## ordered CdTe₀.₂Se₀.₈ [Imm2, #44]
r2SCAN+rVV10 results
mass density: 5.65 g/cm^3
ΔE vs. competing phases: 7 meV per atom
E_coh: 2.67 eV atom⁻¹

## Al₃NiMn₄Ti₂ [R3̄m, #166]
GGA-PBEsol results
mass density: 6.08 g/cm^3
ΔE vs. competing phases: 52 meV per atom
density of states at the Fermi energy: 0.60 per eV per atom

## Cd₂AsSe₄F [P2₁/m, #11]
r2SCAN+rVV10 results
mass density: 4.98 g/cm^3
ΔE vs. competing phases: 97 meV per atom
E_coh: 2.87 eV atom⁻¹

## Rh₂Li₁₀H₇ [P3̄m1, #164]
r²SCAN results
mass density: 2.64 g/cm^3
ΔE vs. competing phases: 25 meV per atom
E_coh: 2.63 eV atom⁻¹
density of states at the Fermi energy: 0.16 per eV per atom

## AlZnN [P6₃/mmc, #194]
r²SCAN results
mass density: 4.65 g/cm^3
ΔE vs. competing phases: 328 meV per atom
E_coh: 4.04 eV atom⁻¹
density of states at the Fermi energy: 0.21 per eV per atom

## MoNb₂Te₄ [P1, #1]
r2SCAN+rVV10 results
mass density: 7.01 g/cm^3
ΔE vs. competing phases: 64 meV per atom
E_coh: 4.63 eV atom⁻¹
density of states at the Fermi energy: 0.38 per eV per atom

## Rh₃BiS₆ [P2/c, #13]
r2SCAN+rVV10 results
mass density: 6.44 g/cm^3
ΔE vs. competing phases: 68 meV per atom
E_coh: 4.38 eV atom⁻¹

## MgZn3Al4O10 [Pmc21], no spin
r²SCAN results
mass density: 4.60 g/cm^3
E_coh: 5.41 eV atom⁻¹